crystal	space group	case	theory	remark	surface energy [J/m2]
Sc₅SiS₅	C2/m, monoclinic	(100)-oriented surface, 11.0 Å thick film	r²SCAN	-	1.57
MoPd₅	P6̄2m, hexagonal	(101̄0)-oriented surface, 4.1 Å thick film	r²SCAN	-	1.98
Sr2RuH6	Fm-3m	(111) surface, 13.0 Å film	PET-OMAD-S (machine-learned potential)	-	0.44
FeCo₃Ge	Cmcm, orthorhombic	(001)-oriented surface, 7.9 Å thick film	optB88-vdW	doubtful: it includes the strain energy of another functional's geometry	2.07
BaMgGe	P2₁3, cubic	(110)-oriented surface, 10.2 Å thick film	SevenNet-l3i5 (machine-learned potential)	-	0.36
Cs₄ZnAs₂	R3̄m, rhombohedral	(112̄0)-oriented surface, 6.2 Å thick film	HSE	-	0.15
Ni7Al3	C2/m	(010) surface, 5.4 Å film	GGA-PBEsol	-	2.43
YGa₃	Pm3̄m, cubic	(111)-oriented surface, 12.2 Å thick film	r²SCAN	-	0.93